DFT results

Ga3RuZr2 (space group P63/mmc), neutral ruthenium vacancy, supercell size: 36 atoms, reference: pure elements by PET-MAD-S 1.6 (machine-learned potential) -> defect formation energy 2.4 eV
Ni2Mo3W3 (space group P4mm), neutral tungsten vacancy (next to 4 Mo, 4 Ni and 4 W), supercell size: 32 atoms, reference: pure elements by HSE06 (remark: doubtful: it includes the strain energy of another functional's geometry) -> defect formation energy 2.5 eV
Co5Fe (110) (space group P4/mmm), 3.5 Å slab by PBEsol -> magnetic moment 2.0 μ_B/atom
LiNiH3 (space group Pm-3m), neutral Ni vacancy, 40-atom cell, from the pure elements by PBEsol -> defect formation energy 0.9 eV
YAlC (space group Cmcm), (110) surface, 9.7 Å film by rMS-RPBEl -> vacuum work function 2.9 eV
Fe (space group R-3m) by LDA -> average DOS within approximately ±0.2 eV of the Fermi level 1.296 states/eV per atom, mean Fermi speed 3.115 10⁵ m/s
Al2Cu3Y (space group P6/mmm), neutral copper vacancy, periodic cell with 36 atoms by r2SCAN -> average DOS within approximately ±0.4 eV of the Fermi level 0.437 states/eV per atom
Re2SeTe3 (space group P-1), sheet, 1 layer by rev-vdW-DF2 -> VBM depth below vacuum 4.8 eV
Mo3NbS7Se (space group Pm) by r2SCAN+D3(BJ) (remark: doubtful) -> average DOS within approximately ±0.4 eV of the Fermi level 0.255 states/eV per atom
Al2Ga3InAs6 (100) (space group C2), 12.1 Å slab by PBEsol -> E_vac − E_CBM 4.2 eV
Ir3VTi4 (100) (space group I4/mmm), 6.5 Å slab by HSE06 (remark: doubtful: it includes the strain energy of another functional's geometry) -> surface formation energy 2.1 J/m^2
AlPd5Hf (space group P4/mmm), neutral antisite hafnium on the aluminum sublattice, periodic cell with 56 atoms by PBEsol -> average DOS within approximately ±0.4 eV of the Fermi level 0.195 states/eV per atom
CsO (space group Cmce), S substituting for O, 1 in 16 by DD-RSH-CAM -> theoretical widest DOS gap near the Fermi level E_F 4.766 eV, theoretical ε(lowest unoccupied) − ε(highest occupied) 4.766 eV
RuMgLi2O4 (space group P2/m), neutral antisite magnesium on the lithium sublattice (site 1 of 2), periodic cell with 32 atoms by r2SCAN -> mean radial displacement of the defect's first coordination shell (positive outward) -0.065 Å, maximum change in position of a host atom 0.081 Å
Ca4Ru4B3C (space group I4mm) by PBEsol (remark: doubtful) -> isotropic Poisson ratio (VRH) 0.224
Ga6Zn6Mn (space group C2/m) by r2SCAN -> E_form 0.0 eV atom⁻¹
Sn4Ge4Se5Te3 (space group Pm) by r2SCAN+rVV10 -> cell parameter a 9.228 Å, unit-cell parameter b 4.094 Å, unit-cell parameter c 11.64 Å, density 5.827 g/cm3, avg. NN distance r_NN 2.662 Å, conventional unit cell angle β 90.70 °
In2Cs2As2O (010) (space group C2/m), 6.5 Å slab by HSE06 -> avg. NN distance r_NN 2.529 Å, distance between the top and bottom atomic planes of the slab 4.775 Å, smallest interatomic separation 2.000 Å
Pd2HfP2 (space group P-3m1) by PET-MAD-S 1.6 (machine-learned potential) -> Hill shear modulus 63.97 GPa, polycrystalline Young's modulus (Hill) 168.1 GPa, c11 235.6 GPa, c12 124.0 GPa, c13 103.7 GPa, c33 221.9 GPa
TiPo (11-20) (space group P63/mmc), 9.3 Å slab by r2SCAN -> average DOS within approximately ±0.4 eV of the Fermi level 1.152 states/eV per atom
Ba3Mg4La (space group P4/mmm), Y substituting for La, 1 in 4 by r2SCAN -> average DOS within approximately ±0.4 eV of the Fermi level 0.946 states/eV per atom
SnWO5 (space group C2), In substituting for Sn, 1 in 4 by DD-PBE0 (remark: doubtful) -> theoretical widest DOS gap near the Fermi level E_F 2.089 eV
2H-NbS2, iridium on the niobium site, substitution level 1/8 by r2SCAN+D3(BJ) (remark: doubtful: the cells may differ in a second way, such as a distortion that only some of them made, so their differences needn't come from the stated change) -> average DOS within approximately ±0.4 eV of the Fermi level 0.363 states/eV per atom
MoW6Ta5 (space group Immm) by HSEsol -> theoretical band gap 0.0 eV